We ran DFT-r2SCAN on Mo_V⁰ in V-Mo-Fe compound V2MoFe in P4/mmm, No. 123 (32-atom supercell) and found that its N(E) within ~0.4 eV of EF is 0.798 states/eV per atom.
We ran DFT-HSE06 on Pt5Ag3 in Amm2 and found that its N(E) within ~0.4 eV of EF is 0.550 states/eV per atom.
We ran PET-MAD-S 1.6 (machine-learned potential) on Ba2Ag2Zn4GaPb in C2, No. 5 and found that its shear modulus (VRH average) is 18.19 GPa, its Hill Young's modulus EH is 48.01 GPa, its maximum zone-centre phonon frequency ω_max of the modelled cell is 181.8 cm^-1, its Hill-averaged Poisson ratio is 0.320, its polycrystalline longitudinal sound velocity is 3.105 km/s and its transverse sound velocity vt of the polycrystalline aggregate is 1.598 km/s.
We ran rVV10 on Nb_W (next to 6 Te) in W2Mo2S3Te5 in P3m1, No. 156 (with 25% niobium) (remark: doubtful: the moment doesn't fit the electron count, so bands are partly filled on this k-mesh) and found that its total spin moment ms of the cell is 0.753 μB and its maximum atom-resolved spin moment is 0.385 μB.